Simulation summary

When WHfO5 [I4mm, tetragonal] (on the lattice of TiWO5) is calculated with DFT (PBEsol), the average electron effective mass is 0.42 m0.